Crystal	Symmetry	System	Functional	Remark	Result
Mo5RhPt2	P3m1	-	MACE-MPA-0 (machine-learned potential)	-	lowest optical-branch frequency at the BZ center (negative for an imaginary mode) -58.88 cm-1
CrRuP	Pnma, #62	at a pressure of 5 GPa	PBEsol	-	threshold energy for strong absorption (10 per micrometer) 0.708 eV; spectral reflectance at 589 nm 60.68 %; real refractive index (589 nm) 4.080; optical extinction coefficient at a wavelength of 589 nm 3.962; real refractive index (193 nm) 1.963; optical extinction coefficient at a wavelength of 193 nm 2.105
C$_{16}$H$_{11}$IO	P1, #1	-	LDA	doubtful	conduction-band effective mass 5.08 m₀
Sr$_4$AuIn$_3$	Pmm2, #25	-	r2SCAN	-	θ$_D$ from elastic constants 174.5 K